First-principles data

Compound & Case & Functional & Remark & Transition level above valence band of amorphous InGaZn4O7 (-1/-2) [eV] & Transition level below conduction band of amorphous InGaZn4O7 (-1/-2) [eV] & Transition level above valence band of amorphous HfO2 (-1/-2) [eV] & Transition level below conduction band of amorphous HfO2 (-1/-2) [eV] \\
\hline
interstitial O near the interface of amorphous HfO2 on amorphous InGaZn4O7 & 3.3 Å into the amorphous InGaZn4O7 from interface 1, bonded to 1 O + 2 Zn at charge 0, bonded to 1 Hf + 3 Zn at charge -2 & HSE06 & one site in one model; a metastable level; includes a wider rearrangement of the stack; the defect moves or rebonds away from this site; not converged with the cell's size; its depth differs with its charge; this method missed its lab check & 1.19 & 1.28 & 0.89 & 4.66 \\